DFT results

[r²SCAN+rVV10] MoS1.256O0.744 [R3m], random alloy: mean nearest neighbour distances (Mo–S) = 2.39 Å, mean nearest neighbour distances (Mo–O) = 2.05 Å
[r²SCAN+U] NiW0.5Mo0.5O4 [P2/c, no. 13], randomly substituted solid solution: energy of formation = -1.8 eV per atom